a-InGaZnO4 obtained at a quenching rate of 3 K ps⁻¹, O atom (bonded to 2 In and 1 Ga; 3.28 Å from the defect) at an O vacancy with one H 2.9 Å away (charge -1; as H on metal; the missing O was bonded to 3 In; the metals nearest to the vacant site are In at 1.9 Å, In at 1.9 Å, In at 2.0 Å, Zn at 2.9 Å and Ga at 3.5 Å) by HSE06 on r2SCAN geometries (remark: such values missed their lab check; a learned potential made the glass; metals trap two of the electrons, and in HSE06 such forms are almost never as stable as charge +1; includes a lasting rearrangement of the glass) -> C_Q (e²qQ/h) of ¹⁷O 5.48 MHz
amorphous In-Ga oxide (In:Ga = 1:5), O atom (bonded to 2 In and 2 Ga; 3.71 Å from the defect) at interstitial H (charge -1; as H on metal; nearest metals Ga at 1.5 Å, In at 2.2 Å, Ga at 2.7 Å, Ga at 3.1 Å and Ga at 3.2 Å) by HSE06 on r2SCAN geometries (remark: such values missed their lab check; a learned potential made the glass; usually not the lowest form at this charge) -> C_Q (e²qQ/h) of ¹⁷O -1.73 MHz
amorphous oxide of Ga and Zn in the atomic ratio 2:1, O atom (bonded to 2 Ga and 1 Zn; 3.17 Å from the defect) at an O vacancy (charge 0; the missing O was bonded to 3 Ga; nearest metals Ga at 1.3 Å, Ga at 1.8 Å, Ga at 2.9 Å, Zn at 3.4 Å and Ga at 3.5 Å) by HSE06 on r2SCAN geometries (remark: such values missed their lab check; a learned potential made the glass; includes a lasting rearrangement of the glass) -> C_Q (e²qQ/h) of ¹⁷O -3.93 MHz
amorphous oxide of Ga and Zn in the atomic ratio 5:1, O atom (bonded to 2 Ga; 3.14 Å from the defect) at an O vacancy holding one H (charge -1; as H on metal; the missing O was bonded to 3 Ga; nearest metals Ga at 1.6 Å, Ga at 1.7 Å, Ga at 2.1 Å, Ga at 3.2 Å and Ga at 3.6 Å) by LAK on r2SCAN geometries (remark: such values missed their lab check; a learned potential made the glass; metals trap two of the electrons) -> C_Q (e²qQ/h) of ¹⁷O 5.25 MHz